Simulation summary

[DFT-r2SCAN] MgSiO3 (space group Pna21): formation enthalpy = -3.06 eV atom⁻¹; vs measured: MgSiO3 (I): formation enthalpy -1548.9 kJ/mol (298.15 K, HF solution calorimetry)
[DFT-r2SCAN] tetragonal Sr2Mg3Au4Al (space group #115): formation enthalpy = -0.63 eV atom⁻¹
[DFT-r2SCAN] NaBa3PaO6 (space group R-3c): formation enthalpy = -3.13 eV atom⁻¹
[DFT-r2SCAN] TiMo (space group Cmmm): formation enthalpy = -0.05 eV atom⁻¹
[DFT-r2SCAN] cubic Nb3NiAl2N (space group #227): formation enthalpy = -0.83 eV atom⁻¹
[DFT-r2SCAN] rhombohedral Mg2Ti2Ir3 (space group #166): formation enthalpy = -0.69 eV atom⁻¹
[r2SCAN+rVV10] triclinic C18H12Dy2O14 (space group #2): formation enthalpy = -0.99 eV atom⁻¹
[DFT-r2SCAN] Ti5Pt3 (space group P63/mcm): formation enthalpy = -0.85 eV atom⁻¹